Calculated properties

1. orthorhombic Dy3S2Cl5 (space group Pnma): r²SCAN bulk over shear modulus 2.77, longitudinal sound speed 3.96 km/s, transverse sound speed 1.95 km/s, mean sound speed 2.19 km/s, Debye temperature 229 K, minimum lattice thermal conductivity 0.54 W/(m K)
2. YCr2Al20 (space group Fd-3m): r²SCAN (remark: metallic, and in good metals electrons carry most of the heat) bulk over shear modulus 1.63, longitudinal sound speed 7.20 km/s, transverse sound speed 4.18 km/s, mean sound speed 4.64 km/s, Debye temperature 548 K, minimum lattice thermal conductivity 1.4 W/(m K)
3. orthorhombic PtCu2Si (space group Immm): r²SCAN (remark: metallic, and in good metals electrons carry most of the heat) bulk over shear modulus 4.47, longitudinal sound speed 4.67 km/s, transverse sound speed 1.94 km/s, mean sound speed 2.19 km/s, Debye temperature 280 K, minimum lattice thermal conductivity 0.88 W/(m K)
4. tetragonal GaZn2Ni5 (space group I4/mmm): r²SCAN (remark: metallic, and in good metals electrons carry most of the heat) bulk over shear modulus 2.76, longitudinal sound speed 5.52 km/s, transverse sound speed 2.73 km/s, mean sound speed 3.06 km/s, Debye temperature 406 K, minimum lattice thermal conductivity 1.2 W/(m K)
5. triclinic SrLiP3O9 (space group P-1): r²SCAN bulk over shear modulus 1.58, longitudinal sound speed 5.41 km/s, transverse sound speed 3.17 km/s, mean sound speed 3.52 km/s, Debye temperature 451 K, minimum lattice thermal conductivity 1.2 W/(m K)
6. orthorhombic IrMg2Sr (space group Cmcm): r²SCAN (remark: metallic, and in good metals electrons carry most of the heat) bulk over shear modulus 1.68, longitudinal sound speed 3.86 km/s, transverse sound speed 2.22 km/s, mean sound speed 2.47 km/s, Debye temperature 254 K, minimum lattice thermal conductivity 0.55 W/(m K)
7. monoclinic HoSeO3F (space group P21/c): r²SCAN bulk over shear modulus 1.52, longitudinal sound speed 4.62 km/s, transverse sound speed 2.73 km/s, mean sound speed 3.03 km/s, Debye temperature 381 K, minimum lattice thermal conductivity 1.0 W/(m K)
8. monoclinic IrZnBa3O6 (space group C2/c): r²SCAN bulk over shear modulus 4.00, longitudinal sound speed 4.19 km/s, transverse sound speed 1.82 km/s, mean sound speed 2.05 km/s, Debye temperature 245 K, minimum lattice thermal conductivity 0.70 W/(m K)
9. Ca2Ir2In3Ge (space group Cm): r²SCAN (remark: metallic, and in good metals electrons carry most of the heat) bulk over shear modulus 2.26, longitudinal sound speed 3.78 km/s, transverse sound speed 2.00 km/s, mean sound speed 2.23 km/s, Debye temperature 239 K, minimum lattice thermal conductivity 0.56 W/(m K)
10. trigonal Ba3Si6O9N4 (space group P3): r²SCAN bulk over shear modulus 1.63, longitudinal sound speed 6.37 km/s, transverse sound speed 3.70 km/s, mean sound speed 4.11 km/s, Debye temperature 506 K, minimum lattice thermal conductivity 1.3 W/(m K)
11. Sr3Mn2O7 (space group I4/mmm): r2SCAN+U bulk over shear modulus 1.58, longitudinal sound speed 7.10 km/s, transverse sound speed 4.15 km/s, mean sound speed 4.61 km/s, Debye temperature 598 K, minimum lattice thermal conductivity 1.6 W/(m K)
12. orthorhombic Cr2MoGe (space group Ama2): r²SCAN (remark: metallic, and in good metals electrons carry most of the heat) bulk over shear modulus 1.29, longitudinal sound speed 5.87 km/s, transverse sound speed 3.63 km/s, mean sound speed 4.00 km/s, Debye temperature 499 K, minimum lattice thermal conductivity 1.3 W/(m K)
13. tetragonal CuPd3Sr2As4 (space group P-4m2): r²SCAN (remark: metallic, and in good metals electrons carry most of the heat) bulk over shear modulus 2.95, longitudinal sound speed 4.30 km/s, transverse sound speed 2.08 km/s, mean sound speed 2.34 km/s, Debye temperature 257 K, minimum lattice thermal conductivity 0.64 W/(m K)
14. MgMnTe2 (space group R3m): r2SCAN+rVV10 bulk over shear modulus 3.27, longitudinal sound speed 3.64 km/s, transverse sound speed 1.70 km/s, mean sound speed 1.91 km/s, Debye temperature 179 K, minimum lattice thermal conductivity 0.39 W/(m K)
15. trigonal AgRh2Ba6 (space group P-31m): r²SCAN (remark: metallic, and in good metals electrons carry most of the heat) bulk over shear modulus 2.30, longitudinal sound speed 2.40 km/s, transverse sound speed 1.26 km/s, mean sound speed 1.41 km/s, Debye temperature 118 K, minimum lattice thermal conductivity 0.22 W/(m K)
16. tetragonal Cu4PtSc5 (space group P4/mmm): r²SCAN (remark: metallic, and in good metals electrons carry most of the heat) bulk over shear modulus 2.30, longitudinal sound speed 5.02 km/s, transverse sound speed 2.63 km/s, mean sound speed 2.95 km/s, Debye temperature 340 K, minimum lattice thermal conductivity 0.86 W/(m K)